Calculated properties

vdW-DF2 run on MoO2Cl2 adsorbed on TiN(111), with a full layer of O in the places of the next N, coverage 1.08 per nm², intact (remark: an idealized termination; a bond of the surface opens) finished: shortest interfacial O-Ti bond, adsorbate O to substrate Ti = 1.88 angstrom